DFT results

Calculations on rhombohedral ZnTiO3 (zinc titanium oxide) [R-3, No. 148] with evGW@r2SCAN yield a computed band gap of 5.39 eV. Experiment gives ZnTiO3 (phase not stated) a band gap of 3.8 eV (approximate value, photocatalyst powder).